First-principles data

We ran RPBE//rev-vdW-DF2 on the reaction cyclo[C(CHC)CH(O)CCHCHCH]* + O* → cyclo[C(CHC)CCHCHCCH(O)]* + OH* on Ru(10-15) and found that its ΔE‡ from the separately adsorbed reactants is 1.80 eV.
When the surface reaction CH3C(O)O(ads) + O(ads) → CH2C(O)O(ads) + OH(ads) on Mo(321) is calculated with RPBE//rev-vdW-DF2, the ΔE‡ from the separately adsorbed reactants is 1.78 eV.